{"formula": "Al0.75Sc0.25N (wurtzite), Ga content 50% of cation sites", "case": "σ = 0, monodomain, single SQS configuration, Ga24Sc12Al12N48", "xc": "r2SCAN+rVV10", "remark": "this method missed its lab check", "piezoelectric constant d33 [pm/V]": 9.9, "piezoelectric constant d31 [pm/V]": -4.0, "piezoelectric constant d15 [pm/V]": -3.2, "piezoelectric constant d33,f of a clamped film (along c) [pm/V]": 6.29}
{"formula": "wurtzite ZnO with 25% Mg on the cation sublattice, the Mg atoms filling neighboring basal planes in turn", "case": "no external stress, supercell composition Zn36Mg12O48, one polar domain", "xc": "DFT-HSE06", "remark": "the same calculation in r2SCAN+rVV10 missed its lab check", "piezoelectric constant d33 [pm/V]": 11.6, "piezoelectric constant d31 [pm/V]": -5.3, "piezoelectric constant d15 [pm/V]": -9.4, "piezoelectric constant d33,f of a clamped film (along c) [pm/V]": 6.38}